First-principles data

Task: estimate the HSE06 ΔSCF on r2SCAN geometries result for an In atom (neighbours O at 2.12, 2.13, 2.16, 2.35 and 2.48 Å; H at 1.88 Å; nearest metal Ga at 3.08 Å; 1.88 Å from the defect) at interstitial H (charge -1; as H on metal; nearest metals In at 1.9 Å, Ga at 2.0 Å, Zn at 2.6 Å, Ga at 3.1 Å and Zn at 3.4 Å) in InGaZnO$_4$ in the amorphous state (remark: not checked against measurements; a learned potential made the glass; usually not the lowest form at this charge; without the cell's charged background, about 0.2 eV higher per unit of positive charge).
Answer: In 3d core-level binding energy shift relative to the In average in the defect-free film -0.04 eV

Task: estimate the transition-state theory on HSE06-D3(BJ)//r2SCAN+rVV10 with a ωB97M-V cluster correction result for the etch step (*O)2SiF2 + CHF3(g) → (*O)SiF3 + *OCHF2 (CHF3 breaking the Si-O back bond; once the site has reacted with 1 HF) on a-SiO$_2$ with 4.1 surface OH sites per nm² (at the Si atom initially bonded to two F (1.57, 1.58 Å) and two O (1.60, 1.61 Å), 1.61 Å bond cleaved, 1.45 nm² surface cell) (remark: r2SCAN+rVV10 missed its lab check on barriers; one patch of a glass that a learned potential made; one site of one small amorphous model; the saddle may be that of another motion; the surface is metastable, as it has a lower form).
Answer: log₁₀[r(1 Torr, 25 °C)/s⁻¹] for reaction from the gas phase (r per free site) -35.7, log₁₀[r(1 Torr, 250 °C)/s⁻¹] for reaction from the gas phase (r per free site) -19.8, log₁₀[r(1 Torr, 600 °C)/s⁻¹] for reaction from the gas phase (r per free site) -11.1, base-10 logarithm of the first-order rate constant in s⁻¹ for reaction of the adsorbed reactant at 25 °C -30.1, base-10 logarithm of the first-order rate constant in s⁻¹ for reaction of the adsorbed reactant at 250 °C -12.3 and base-10 logarithm of the first-order rate constant in s⁻¹ for reaction of the adsorbed reactant at 600 °C -2.8

Q: What does rev-vdW-DF2 give for the reaction Ir(EtCp)(cod)* → Ir(cod)* + (EtCp)* on Ir(111) precovered with 1.2 (EtCp) per nm² (1.61 nm² cell, cod: 1,5-cyclooctadiene) (remark: this method missed its lab check on clean surfaces' barriers; the barrier may be too high, as the path starts above the reactants' lowest state; any barrier to entering the layer is left out; the saddle is mainly another motion than the bond's breaking)?
A: The transition-state energy referenced to the vapour-phase reactant is -0.01 eV.

Task: estimate the transition-state theory on r2SCAN+rVV10 result for the reaction [C2H3O2]* + Ru(cymene)(chd) → [C2H3O2]Ru(cymene)* + chd (Ru(cymene)(chd) = (1,3-cyclohexadiene)(p-cymene)ruthenium) at a full inhibitor layer of acetic acid (bound by AcOH → C2H3O2* + ½ H2; 7.6 per nm²), less one molecule per cell, on clean Ru(0001) surface (in-plane cell area 1.57 nm², pressure of the gas 10 Pa) (remark: not checked against measurements; a spectator ligand has slipped on or left its metal; an unconfirmed saddle; with estimated vibrations).
Answer: log10 of the pre-exponential factor for the reaction from the adsorbed state in s⁻¹ at 250 °C 12.3 and log10[k(250 °C)/s⁻¹] for the adsorbed precursor state reacting -11.5

Task: estimate the r2SCAN+rVV10 result for the band of the rock of SiH3 bonded to Si (2 modes per cell) at the reacting site after the step Si2H6(g) → SiH3* + SiH3* (at neighbouring atoms of two dimers in one row (bare Si and bare Ge)) on (001) face of silicon (2×1 structure, rest of the surface covered with H) (lateral cell size 2.4 nm²) (remark: the product may have lower forms).
Answer: ω$_{harm}$ (intensity-weighted mean) 520 cm-1 and ω$_{harm}$ (D in place of H) 407 cm-1

Q: What does LDA give for anatase TiO2 with 2 In for Ti and 2 interstitial Li in 8 formula units (lowest arrangement found, stress-free, space group P1, the ideal anatase cell's axes a ≤ b) (remark: the same calculation in r2SCAN+rVV10 missed its lab check)?
A: The wavenumber of the soft transverse optical phonon polarised along a is 230 cm-1, the frequency of the soft mode polarized along b is 321 cm-1, the soft-mode frequency (E ∥ c) is 314 cm-1, the soft-mode fraction of the ionic dielectric constant along a is 0.21, the soft-mode share of the b-axis lattice permittivity is 0.09 and the proportion of the ionic dielectric response along c arising from the soft phonon is 0.16.

Q: What does rev-vdW-DF2 on r2SCAN+rVV10 geometries give for a single HCl molecule on suspended graphene with one H-terminated nanopore (ten atoms of two adjacent rings missing, one H on each of 8 rim atoms) (remark: r2SCAN+rVV10 missed its lab check on the few such cases measured; partly strain, at r2SCAN+rVV10's lattice constant)?
A: The permeation TS energy (gas-phase reference) is 0.125 eV and the energy difference between the permeation transition state and the physisorbed state is 0.38 eV.

Task: estimate the rev-vdW-DF2 result for MoCl$_3$ adsorbed on the Mo (110) facet (remark: some starts fell apart, so it may be short-lived).
Answer: vibrational zero-point energy change accompanying adsorption 0.03 eV, q$_{Bader}$(ads) -0.98 e, change in work function due to adsorption of one adsorbate per 1.12 nm² 0.47 eV and ω$_{max}$ of the adsorbate (harmonic) 346 cm-1

Q: What does r2SCAN+rVV10 give for GaMe3 adsorbed on hydroxylated monoclinic HfO2(-111), with 2.3 terminal OH and 2.3 bridging OH per nm² (molecular adsorption, coverage 0.76 nm⁻²) (remark: not checked against measurements)?
A: The adsorption energy (negative if bound) is -1.34 eV.